SrEu3Mg4Bi8 (Amm2); GGA-PBEsol; calculated density 8.207 g/cm3; mean NN distance 3.149 Å; lattice constant a 6.480 Å; cell length b 6.480 Å; cell parameter along the c axis 22.29 Å; average bond length from Eu to its 12 closest atoms 3.542 Å
Mg2SnSiAs4 (I-4), (100) surface, 15.0 Å film; r²SCAN; valence band maximum below the vacuum level 4.98 eV